Formula	System	Functional	Remark	Result
Si(110), with one F on each top Si atom	etch step (*Si)SiF3 + *Si-F → *Si-*Si + SiF4(g) (SiF4 leaving, with a neighbour's F; once the site has reacted with 2 F2), 1.25 nm² cell	r2SCAN+rVV10	its k-points omit Γ, so the gap may be too wide	E_HOMO (slab, before reaction, vs. vacuum) -7.05 eV; energy of the lowest unoccupied state of the initial slab, referenced to vacuum -5.03 eV
amorphous SiO2 with a surface OH density of 4.1 nm⁻²	etch step (*O)2SiF2 + CH3F(g) → (*O)SiF3 + *OCH3 (CH3F breaking the Si-O back bond; once the site has reacted with 1 HF), cleavage of the 1.61 Å bond of the Si initially coordinated by F at 1.57 and 1.58 Å and O at 1.60 and 1.61 Å, cell area 1.45 nm²	r2SCAN+rVV10	one patch of a glass that a learned potential made; one site of one small amorphous model; the surface is metastable, as it has a lower form	E_HOMO (slab, before reaction, vs. vacuum) -8.03 eV; energy of the lowest unoccupied state of the initial slab, referenced to vacuum -1.70 eV; change Δp in the outward component of the cell's electric dipole moment from the starting surface to the activated complex 0.02 e Å
(0001) surface of β-Si3N4 with 6.0 OH and 6.0 NH groups per square nanometre	full inhibitor layer of bis(dimethylamino)dimethylsilane (bound by SiMe2(NMe2)2 + H* → SiC4H12N* + C2H7N), 1.50 nm² periodic slab, molecular surface concentration 2.0 nm⁻²	r2SCAN+rVV10	one edge is a state of the slab's back; the slab has a lower form	highest occupied Kohn-Sham eigenvalue of the slab, measured from the vacuum level -5.11 eV; vacuum-referenced conduction band minimum (CBM) of the slab -0.45 eV
(110)-oriented germanium in which every top surface atom carries one H atom	etch step (*Ge)(*GeH)2GeH + MeOH(g) → (*Ge)(*GeH)2Ge(OCH3) + H2(g) (MeOH replacing H), simulation box with 1.36 nm² in-plane area	r2SCAN+rVV10	its k-points omit Γ, so the gap may be too wide	E_HOMO (slab, before reaction, vs. vacuum) -4.97 eV; energy of the lowest unoccupied state of the initial slab, referenced to vacuum -2.84 eV; highest occupied energy level of the slab relative to vacuum after the reaction step and removal of any gaseous product -4.85 eV